Compound	Symmetry	System	Method	Result
K2NaYCl6	R-3, rhombohedral	(0001) in-plane biaxial strain of +3%, no out-of-plane cell relaxation	TASK	calculated direct gap E_g,dir 6.983 eV
AgS2TaO7	Cmcm	+1.6% biaxial strain in the (100) plane	HSE06+D3(BJ)	calculated direct gap E_g,dir 3.646 eV
CH7P7O4	Pc, monoclinic	-	HSE06+D3	calculated direct gap E_g,dir 2.279 eV; hole eff. mass (directional harmonic avg.) 1.398 m_e
Mg2Pb3S3Se2	Imm2, orthorhombic	ε_biax = +1% in the (001) plane	HSE06	calculated direct gap E_g,dir 1.402 eV; energy difference ΔE with respect to the unstrained lattice 1.496 meV/atom; mean biaxial stress (tension positive) 1.063 GPa
C2Cl4N3P	Cmcm, orthorhombic	2 GPa	evGW0@r2SCAN	calculated direct gap E_g,dir 6.288 eV
NaScAg2Cl6	R3, rhombohedral	6 GPa	GW (G0W0 from HSE06)	calculated direct gap E_g,dir 5.919 eV
Mg3MoN4	Pmn21	+1.5% biaxial strain in the (010) plane, other dimensions held	GLLB-SC	calculated direct gap E_g,dir 5.016 eV
SrGeP2O8	C2/m, monoclinic	(001) in-plane biaxial strain of +2.4%, no out-of-plane cell relaxation	DD-r2SCANH	calculated direct gap E_g,dir 8.334 eV; 50th-percentile optical transition energy 16.54 eV
Ca6W2N6O	R-3, rhombohedral	-	r²SCAN	calculated direct gap E_g,dir 1.954 eV
Na2Li2TiS2O2	C2/m	-	HSE06	calculated direct gap E_g,dir 1.255 eV
In2Ga3AlAs6	C222	-1.5% biaxial strain in the (001) plane	TM	calculated direct gap E_g,dir 0.693 eV
RbInBiH	P3m1, trigonal	in the RbGaBiH lattice	LDA	calculated direct gap E_g,dir 0.473 eV
Li4CuBr5	R3m, rhombohedral	-	HSE06	calculated direct gap E_g,dir 3.373 eV
HSbS2	C2/m, monoclinic	-	r2SCAN+D3(BJ)	calculated direct gap E_g,dir 1.754 eV
Li2HgGeTe2S2	C2	-	M06	calculated direct gap E_g,dir 2.745 eV
Zr4Pd4In2BiSb	I-4	+1.5% biaxial strain in the (001) plane	HSE06	calculated direct gap E_g,dir 0.559 eV; energy difference ΔE with respect to the unstrained lattice 5.444 meV/atom; mean biaxial stress (tension positive) 2.773 GPa